ZnMnS2 (Pmc2_1) was studied in Boltzmann equation in the hybrid HSE06, where its ratio of coherences' conductivity κC to total lattice thermal conductivity at 300 K (Boltzmann equation, HSE06) equals 0.59 % and its average phonon linewidth as a percentage of frequency at 300 K from a BTE calculation at the HSE06 level equals 1.77 %.
LaY7O12 (C2/c) was studied in Boltzmann equation in the hybrid HSE06, where its ratio of coherences' conductivity κC to total lattice thermal conductivity at 300 K (Boltzmann equation, HSE06) equals 8.00 %, its lattice thermal conductivity anisotropy ratio κ_max/κ_min at 300 K (BTE, HSE06) equals 1.01, its lowest principal lattice thermal conductivity κ_lat at T = 300 K with the HSE06 hybrid functional equals 7.80 W m⁻¹ K⁻¹, its average phonon linewidth as a percentage of frequency at 300 K from a BTE calculation at the HSE06 level equals 1.60 % and its orientationally averaged κph at T = 300 K from the BTE with HSE06 force constants equals 7.85 W m⁻¹ K⁻¹.
Within Boltzmann equation in the hybrid HSE06, LiPtO(AsO4) (P-1) is found to have a ratio of coherences' conductivity κC to total lattice thermal conductivity at 300 K (Boltzmann equation, HSE06) of 4.48 %, a κL,max/κL,min (HSE06, 300 K) of 1.6, a lowest principal lattice thermal conductivity κ_lat at T = 300 K with the HSE06 hybrid functional of 6.54 W m⁻¹ K⁻¹, a mean relative phonon linewidth at 300 K (HSE06) of 2.3 % and an orientationally averaged κph at T = 300 K from the BTE with HSE06 force constants of 8.73 W m⁻¹ K⁻¹.
Within Boltzmann equation in the hybrid HSE06, Al2Ge2O7 (P-1) is found to have a ratio of coherences' conductivity κC to total lattice thermal conductivity at 300 K (Boltzmann equation, HSE06) of 4.72 %, a lattice thermal conductivity anisotropy ratio κ_max/κ_min at 300 K (BTE, HSE06) of 1.24, a lattice thermal conductivity along the least conductive direction at 300 K (BTE, HSE06) of 12.29 W m⁻¹ K⁻¹, an average phonon linewidth as a percentage of frequency at 300 K from a BTE calculation at the HSE06 level of 1.09 % and a HSE06 lattice thermal conductivity κ_lat at 300 K, averaged over x, y and z of 13.5 W m⁻¹ K⁻¹.